Simulation summary

Calculations on Al1 As2 B1 (P-6m2) with PBE+D3(BJ) yield an a-axis length of 3.440 Å, a c-axis lattice parameter of 27.75 Å, a density of 4.382 g/cc and a nearest-neighbor distance averaged over all atoms of 2.181 Å.

Calculations on PTO (R3m) (-1% [0001] uniaxial strain) with PBEsol yield an a-axis length of 5.571 Å, a c-axis lattice parameter of 6.828 Å, a density of 8.227 g/cc, a nearest-neighbor distance averaged over all atoms of 1.999 Å, a shortest center-to-vertex distance in the O coordination polyhedron of 1.870 Å and a largest O–ligand distance in the first coordination shell of 2.089 Å. Experiment gives unstrained PbTiO3 (tetragonal, P4mm) a density of 7.94 g/cm³ (calculated from crystal structure).